formula, space group, case, functional, remark, result
CaBi2O4, No. 43, -, hybrid DFT (HSE06), doubtful: it includes the strain energy of another functional's geometry, E_f -1.54 eV atom⁻¹
tetragonal zircon BiVO4, No. 141, "substitutional nickel impurity at the bismuth site (Ni_Bi), 1 out of 8", BEEF-vdW, -, net spin magnetisation per cell 2.999 μB; largest atomic spin magnetic moment 1.771 μB
HfAuAg, P4/mmm, -, DFT-PBEsol, -, E_f -0.35 eV atom⁻¹
InAlAsSb, No. 31, "neutral indium-site vacancy (VIn), 32-site supercell, all Δμ = 0 relative to the elemental phases", r²SCAN+D4, doubtful: it includes the strain energy of another functional's geometry, defect formation energy 3.81 eV